Computed values

When LiO8 [Cm] (at 3 GPa) is calculated with r²SCAN, the density of states within about 0.2 eV of the Fermi level is 0.259 states/eV per atom.

When MoNiGa [Imma] is calculated with SOGGA, the density of states within about 0.2 eV of the Fermi level is 0.558 states/eV per atom.

When WTaN [P31m, #157] is calculated with r2SCAN-L, the density of states within about 0.2 eV of the Fermi level is 0.486 states/eV per atom.

We ran rVV10 on Zn3AuCa2 [R-3m, #166] and found that its density of states within about 0.2 eV of the Fermi level is 0.550 states/eV per atom.

We ran mBEEF on InAg2 [Pmmn, #59] and found that its density of states within about 0.2 eV of the Fermi level is 0.262 states/eV per atom.

We ran PBEsol+SOC on AgNb [P4/nmm, #129] and found that its density of states within about 0.2 eV of the Fermi level is 0.755 states/eV per atom.

We ran r²SCAN on TiWMoSi6 [Fmm2] and found that its density of states within about 0.2 eV of the Fermi level is 0.297 states/eV per atom.

We ran optB88-vdW on Ag3Bi [Pmmn] (on the lattice of Ag3Sb) and found that its density of states within about 0.2 eV of the Fermi level is 0.280 states/eV per atom.

We ran optB88-vdW on NbN [Pm-3m] (on the lattice of NbO) and found that its density of states within about 0.2 eV of the Fermi level is 0.829 states/eV per atom.

We ran r²SCAN on GaNb2PbSb2 [P-4m2, #115] (using the GeNb2GaSb2 cell parameters) and found that its density of states within about 0.2 eV of the Fermi level is 0.340 states/eV per atom.

We ran LDA on Al3CoSc3Ge2 [P-62m, #189] (biaxial ε∥ = +0.5%, (10-10) plane) and found that its density of states within about 0.2 eV of the Fermi level is 0.320 states/eV per atom, its energy relative to the unstrained cell is 0.657 meV/atom and its mean in-plane stress, positive in tension is 1.252 GPa.

We ran HSE12s on TaVPt6 [Cmmm] (+1.6% biaxial strain in the (001) plane) and found that its density of states within about 0.2 eV of the Fermi level is 0.438 states/eV per atom, its spin polarisation near the Fermi level is 16.31 %, its largest spin moment on one atom is 1.914 μB, its energy relative to the unstrained cell is 42.99 meV/atom and its mean in-plane stress, positive in tension is 7.343 GPa.

When Al4PdRu3 [Pmmm, #47] is calculated with r2SCAN+SOC, the density of states within about 0.2 eV of the Fermi level is 0.474 states/eV per atom.

When delta′-Ti2N (biaxial ε∥ = +2%, (001) plane) is calculated with rSCAN, the density of states within about 0.2 eV of the Fermi level is 0.469 states/eV per atom.

When TiNbTa [Imma, #74] (using the TaNbMn cell parameters) is calculated with PBEsol, the density of states within about 0.2 eV of the Fermi level is 1.224 states/eV per atom.

When BaRu2C2 [I4/mmm] (on the lattice of BaFe2C2) is calculated with HSE06, the density of states within about 0.2 eV of the Fermi level is 0.458 states/eV per atom.

When TiZrSi [I4/mmm, #139] is calculated with HSE06, the density of states within about 0.2 eV of the Fermi level is 0.736 states/eV per atom, the shear modulus (Hill average) is 54.60 GPa, the Young's modulus (Hill average) is 145.3 GPa, the elastic constant C11 is 176.3 GPa, the elastic constant C12 is 153.1 GPa and the elastic constant C13 is 82.54 GPa.

We ran LDA on CuRhTe4 [P2/m, #10] and found that its density of states within about 0.2 eV of the Fermi level is 0.379 states/eV per atom.

When Ga2Hf2La [I4/mmm, #139] is calculated with WC, the density of states within about 0.2 eV of the Fermi level is 1.181 states/eV per atom.

We ran vdW-DF on GaCu7 [Fm-3m, #225] (using the Cu7Si cell parameters) (remark: doubtful: the k-mesh, or the interpolation on it, may be too coarse) and found that its density of states within about 0.2 eV of the Fermi level is 0.244 states/eV per atom.

We ran mBEEF on RhCuMnHf [F-43m, #216] and found that its density of states within about 0.2 eV of the Fermi level is 0.636 states/eV per atom, its mean Fermi velocity is 4.672 10⁵ m/s, its spin polarisation near the Fermi level is -3.35 % and its largest spin moment on one atom is 4.111 μB.

When ordered Hf1.5Ti0.5Pd [P4mm, #99] is calculated with r²SCAN, the density of states within about 0.2 eV of the Fermi level is 0.637 states/eV per atom, the Drude plasma energy (mean over directions) is 4.332 eV, the Drude plasma energy (in the basal plane) is 4.620 eV, the Drude plasma energy (along c) is 3.691 eV, the resistivity times mean free path, ρλ (mean over directions) is 12.82 10⁻¹⁶ Ω m² and the resistivity times mean free path, ρλ (in the basal plane) is 11.57 10⁻¹⁶ Ω m².

We ran mBEEF on SnMn3Nb2 [R-3m, #166] and found that its density of states within about 0.2 eV of the Fermi level is 0.854 states/eV per atom, its spin polarisation near the Fermi level is -29.34 % and its largest spin moment on one atom is 2.681 μB.

When ZnNiCa [Imma, #74] (using the CaNiAu cell parameters) is calculated with HSE06, the density of states within about 0.2 eV of the Fermi level is 0.492 states/eV per atom.

When T′-CuLa2O4 [I4/mmm, #139] ((001)-plane biaxial strain: +2%, cell clamped out of plane) is calculated with PBEsol, the density of states within about 0.2 eV of the Fermi level is 0.157 states/eV per atom, the energy relative to the unstrained cell is 12.65 meV/atom and the mean in-plane stress, positive in tension is 6.921 GPa.

We ran SCAN+rVV10 on SnNiSb [R-3m, #166] and found that its density of states within about 0.2 eV of the Fermi level is 0.489 states/eV per atom.

When In4AsSb3 [R3m] is calculated with LDA, the density of states within about 0.2 eV of the Fermi level is 0.051 states/eV per atom.

We ran LDA on Pt5Mg [Cmmm, #65] and found that its density of states within about 0.2 eV of the Fermi level is 0.870 states/eV per atom.

We ran mBEEF on SnSi6C [P3m1, #156] (at p = 15 GPa) and found that its density of states within about 0.2 eV of the Fermi level is 0.163 states/eV per atom.

We ran SCAN on Mg2HfZrAu4 [P4/mmm] (on the lattice of Mg2HfZrRh4) and found that its density of states within about 0.2 eV of the Fermi level is 0.405 states/eV per atom.

When Zr2Mo2CN [P2/m] is calculated with HSE06, the density of states within about 0.2 eV of the Fermi level is 0.343 states/eV per atom.

When In4Cu3 [Cmmm, #65] is calculated with TPSS, the density of states within about 0.2 eV of the Fermi level is 0.320 states/eV per atom.